First-principles data

HSE06 gives substitutional niobium on the hafnium site adjacent to an oxygen-site vacancy in monoclinic HfO2 (charge -3, spin 1, on the O site with 3 Hf at a mean 2.08 Å, about C1 symmetry, nucleus: Nb with 4 O at 2.10 to 2.24 Å and 1 Hf at 2.78 Å, part of the defect and with the most spin) (remark: transition-metal guests' couplings missed their lab check; the ground state is unsure; much of the isotropic part may be the PAW potential's error; the PAW potential put a test molecule's isotropic part far off; the orbital term is left out, and may be large) a ⁹³Nb principal hyperfine coupling constant of smallest magnitude of -5.08 MHz, a principal component of A(⁹³Nb) with the second-largest absolute value of -47.5 MHz, a principal component of A(⁹³Nb) with the largest absolute value of -87.7 MHz and an A_iso,core(⁹³Nb) of -35.8 MHz.

harmonic transition-state theory on RPBE//rev-vdW-DF2 gives the reaction (CH3)2NNH2* → CH3N(CH2)NH2* + H* on Ru(0001) precovered with 9.8 O per nm² (1.02 nm² cell) (remark: any barrier to entering the layer is left out; may be too fast, as any rise to the separated fragments isn't counted) a log10 of the unblocked reaction probability per gas-surface encounter at 300 °C (no blocking by the layer) of -10.1.

r2SCAN ΔSCF on HSE06 geometries predicts that a Si atom (bonded to 1 H at 1.60 Å, 2 O at 1.67 to 1.75 Å and 2 Si at 2.32 to 2.38 Å; bonded to the added H; 0.5 Å into the Si from the Si/SiO2 interface at the channel's upper face) at interstitial H (charge -1; 0.9 Å into the Si from the Si/SiO2 interface at the channel's upper face) in a stack of HfO2/SiO2/(001) Si heterostructure (remark: atoms' shifts narrowly missed their lab check; one small model of the interface; the frozen core made Si's shifts 12% too large in test molecules) has a Si 2p binding energy shift with respect to the same atom without the defect of -1.15 eV.

HSE06 gives a near-interface P–H complex (P on the Si site) in HfO2/Si(001) (8.5 Å into the silicon from its upper (001) interface with HfO2 (interface 1)) (remark: one site in one model; the passivant doesn't stay bonded at the defect) a net spin magnetic moment in charge state 0 of 0.00 Bohr magnetons.

rev-vdW-DF2 gives atomic Cl adsorbed on Si-terminated NbSi2(10-12) precovered with 13.7 Si per nm² (1.53 nm² cell) (remark: the surface itself rearranges; the layer has a lower arrangement that the search missed) a shortest Cl–Si bond length between adsorbate and surface of 2.11 Å.

HSE06 gives an O vacancy near the amorphous SiO2/β-Ga2O3(-201) interface (β-Ga2O3 side of interface 2, 3.0 Å deep, site bound to 4 Ga atoms) (remark: one site in one model; this method missed its lab check) a disproportionation energy U_eff for 2 D^q → D^(q+1) + D^(q−1), q = 0 of 1.71 eV.

HSE06 on r2SCAN geometries gives the nearest metal to an H on metal at an O vacancy holding one H (charge -1; with two electrons trapped on metals) in amorphous In-Ga-Zn-O (In:Ga:Zn = 5:1:6) (remark: such values missed their lab check; a learned potential made the glass; most sites may ionize in a larger cell; some sites aren't minima in HSE06; some sites include a lasting rearrangement of the glass; most sites are probably less stable than at charge +1) an absolute ⁶⁷Zn C_Q (mean of 13 sites where that metal is Zn) of 19.2 MHz, a smallest absolute ⁶⁷Zn quadrupole coupling constant C_Q among 13 sites occupied by Zn of 6.9 MHz, an unsigned ⁶⁷Zn QCC (C_Q), max. over 13 Zn sites of 29.5 MHz and a 1σ scatter of absolute ⁶⁷Zn C_Q values over 13 sites occupied by Zn of 6.2 MHz.

r2SCAN with a full core hole predicts that an O atom (neighbours Ga at 1.82 Å (which has 4 O), In at 2.21 Å (7 O), In at 2.22 Å (5 O); 2.97 Å from the defect) at an O vacancy (charge 0; the missing O was bonded to 1 In and 2 Ga; nearest metals In at 1.7 Å, Ga at 1.8 Å, Ga at 2.8 Å, Ga at 3.1 Å and In at 3.3 Å) in amorphous In-Ga-O with In:Ga = 1:2 (1 eV broadening, energies calibrated against the measured ZnO peak) (remark: not checked against measurements; a learned potential made the glass; includes a lasting rearrangement of the glass) has an O K-edge absorption cross section at the 1st of 6 peaks of 1.06 Mb, an absolute height of the 2nd of 6 peaks in the oxygen K-edge absorption spectrum of 0.77 Mb, a photoabsorption cross-section σ at the 3rd of 6 O K-edge peaks of 0.67 Mb, a σ_abs at the 4th of 6 O K-edge maxima of 0.74 Mb, a σ_abs at the 5th of 6 O K-edge maxima of 0.36 Mb and a σ_abs at the 6th of 6 O K-edge maxima of 0.39 Mb.